- C40 NbSi2 (P6222): DFT (r2SCAN) electrical resistivity at 300 K 30.7 μΩ·cm [lab value: resistivity = 50 μΩ cm]
- B2 PdBe (Pm3̄m, cubic): DFT (PBEsol) electrical resistivity at 300 K 9.6 μΩ·cm